First-principles data

* Nb2CrN3 in P-6m2: DFT-PBEsol heat of formation -1.06 eV per atom
* Cs₂LiLuCl₆ in Fm3̄m, No. 225: PET-OMAD-S+D3(BJ) (machine-learned potential) (remark: without LO-TO splitting) ω_max(Γ) 358 cm-1